Computed values

crystal	case	method	remark	average formation energy per adsorbate at a coverage of 1.0 nm⁻², relative to gas-phase CH$_4$, H$_2$O and H$_2$ [eV]	average formation energy per adsorbate at a coverage of 4.0 nm⁻², relative to gas-phase CH$_4$, H$_2$O and H$_2$ [eV]	average formation energy per adsorbate at a coverage of 6.0 nm⁻², relative to gas-phase CH$_4$, H$_2$O and H$_2$ [eV]	average formation energy per adsorbate at a coverage of 7.0 nm⁻², relative to gas-phase CH$_4$, H$_2$O and H$_2$ [eV]	average formation energy per adsorbate at a coverage of 8.0 nm⁻², relative to gas-phase CH$_4$, H$_2$O and H$_2$ [eV]	average formation energy per adsorbate at a coverage of 9.0 nm⁻², relative to gas-phase CH$_4$, H$_2$O and H$_2$ [eV]
an adlayer of CH3O on Al-terminated NiAl(100)	1.0 nm² cell	optB88-vdW//rev-vdW-DF2	not checked against measurements	-0.98	-0.92	-0.88	-0.83	-0.77	-0.69